Calculated properties

Compound; Case; Functional; Remark; Result
aqueous-phase H2O2 oxidation of the Si-Si bond in a Si(OH)3-Si(GeH3)3 cluster representing SiGe; 3 more waters included explicitly, 1 mol dm⁻³ etchant, oxidation proceeds stepwise; r²SCAN-D4/SMD//B3LYP-D4; "this method missed its lab check; the change with temperature is unreliable"; lg(k/s⁻¹) per bond from Eyring theory at 80 °C and c(etchant) = 1 mol/L 3.1
aqueous Ge(OH)F2-OSiH3 + H3PO4 reaction (Ge–O cleavage, SiGe oxide cluster model); associative attack at 1 molar etchant, with 3 more water molecules included explicitly; r²SCAN-D4/SMD//B3LYP-D4; "this method missed its lab check; the change with temperature is unreliable"; "lg(k/s⁻¹) per bond from Eyring theory at 80 °C and c(etchant) = 1 mol/L 7.5; lg(k/s⁻¹) per bond from Eyring theory at 160 °C and c(etchant) = 1 mol/L 8.5"
Zr-O bond breaking by H2O in the water-solvated Zr(OH)3-OZr(OH)3 cluster model of ZrO2; neat H₂O, hydrolytic route, 2 added explicit H₂O; ωB97M-V/C-PCM//B3LYP-D4; "this method missed its lab check; the change with temperature is unreliable; rough, as its top isn't a saddle; the metal has fewer neighbors than in many solids, so may react far more easily than its film; the metal may hold too few waters; ωB97M-V's barriers on metals are below measured ones; forms with a further bridge, which can be much lower, were left out"; "log10 of the pseudo-first-order Eyring rate constant per bond in s⁻¹ at 80 °C in pure water 1.6; log10 of the pseudo-first-order Eyring rate constant per bond in s⁻¹ at 160 °C in pure water 3.6"
cleavage of the Zr–O bond by HF in water for the ZrF3-OZr(OH)3 cluster model of ZrO2; 3 added explicit waters, c(etchant) = 1 mol/L, via initial addition of the new group to the metal; r²SCAN-D4/SMD//B3LYP-D4; "this method missed its lab check; the change with temperature is unreliable; the metal has fewer neighbors than in many solids, so may react far more easily than its film; the metal may hold too few waters; ωB97M-V's barriers on metals are below measured ones; forms with a further bridge, which can be much lower, were left out"; lg(k/s⁻¹) per bond from Eyring theory at 80 °C and c(etchant) = 1 mol/L 4.8
H2F3⁻-induced splitting of the Si–N bond of the water-solvated silicon nitride cluster Si(NHSiH3)(OH)2-NHSiH3; associative attack at 1 molar etchant, with 3 more water molecules included explicitly; r²SCAN-D4/SMD//B3LYP-D4; "this method missed its lab check; the change with temperature is unreliable; ωB97M-V's Si-N barriers are far below those from measured etch rates"; lg(k/s⁻¹) per bond from Eyring theory at 80 °C and c(etchant) = 1 mol/L 4.8
the aqueous cleavage of the Si-O bond of SiH(CH3)2-OSiH3 (a cluster model of a silylated oxide or low-k film) by F⁻; 3 further explicit waters, etchant at 1 mol/L, associative path; DLPNO-CCSD(T)/CBS//B3LYP-D4 plus ωB97M-V/SMD solvation; "this method missed its lab check; the change with temperature is unreliable"; lg(k/s⁻¹) per bond from Eyring theory at 80 °C and c(etchant) = 1 mol/L 0.3
the aqueous cleavage of the Ge-O bond of Ge(SiH3)3-OH (a cluster model of SiGe) by F⁻; 3 further explicit waters, etchant at 1 mol/L, associative path; r²SCAN-D4/SMD//B3LYP-D4; "this method missed its lab check; the change with temperature is unreliable; rough, as its top isn't a saddle"; lg(k/s⁻¹) per bond from Eyring theory at 80 °C and c(etchant) = 1 mol/L 0.2
reaction of aqueous HF2⁻ with Si(SiH3)3-Cl (a cluster model of Si after halogen etching) that breaks the Si-Cl bond; associative attack at 1 molar etchant, with 3 more water molecules included explicitly; DLPNO-CCSD(T)/CBS//B3LYP-D4 plus ωB97M-V/SMD solvation; "this method missed its lab check; the change with temperature is unreliable"; lg(k/s⁻¹) per bond from Eyring theory at 80 °C and c(etchant) = 1 mol/L 7.8
Si-Br acid hydrolysis of Si(SiH3)3-Br with H3O⁺ (halogen-etched Si cluster model, aqueous); associative attack at 1 molar etchant, with 2 more water molecules included explicitly; ωB97M-V/C-PCM//B3LYP-D4; "this method missed its lab check; the change with temperature is unreliable; rough, as its top isn't a saddle; probably too high, as the hydronium must stay beside the bond"; "lg(k/s⁻¹) per bond from Eyring theory at 80 °C and c(etchant) = 1 mol/L -1.8; lg(k/s⁻¹) per bond from Eyring theory at 160 °C and c(etchant) = 1 mol/L -0.6"
the aqueous cleavage of the Si-O bond of SiF3-OGa(OH)2(H2O) (a cluster model of a silicate of Ga) by HF; 3 further explicit waters, etchant at 1 mol/L, associative path; ωB97M-V/C-PCM//B3LYP-D4; "this method missed its lab check; the change with temperature is unreliable; the metal has fewer neighbors than in many solids, so may react far more easily than its film; the metal may hold too few waters; forms with a further bridge, which can be much lower, were left out"; lg(k/s⁻¹) per bond from Eyring theory at 80 °C and c(etchant) = 1 mol/L 7.3
Ge–Si bond cleavage in GeH(OH)2-SiH3 (a cluster model of SiGe) by aqueous F⁻ in the presence of NH4⁺; microsolvated by 3 additional H2O, c(preassociated etchant) = 1 mol/L, associative path; r²SCAN-D4/SMD//B3LYP-D4; "this method missed its lab check; the change with temperature is unreliable; ωB97M-V's barriers for Ge and SiGe are far above those from measured etch rates"; decadic logarithm of the Eyring–Polanyi rate per bond in s⁻¹ at 80 °C with the pre-formed etchant complex at 1 mol dm⁻³ -8.4
acid hydrolysis of the Y–O bond in the Y2O3 cluster model Y(OH)F(H2O)-OY(OH)2(H2O) by aqueous H3O⁺; hydrolytic pathway, 1 M etchant, 3 added explicit waters; ωB97M-V/C-PCM//B3LYP-D4; "this method missed its lab check; the change with temperature is unreliable; the metal has fewer neighbors than in many solids, so may react far more easily than its film; the metal may hold too few waters; ωB97M-V's barriers on metals are below measured ones; forms with a further bridge, which can be much lower, were left out"; "lg(k/s⁻¹) per bond from Eyring theory at 80 °C and c(etchant) = 1 mol/L 2.9; lg(k/s⁻¹) per bond from Eyring theory at 160 °C and c(etchant) = 1 mol/L 4.5"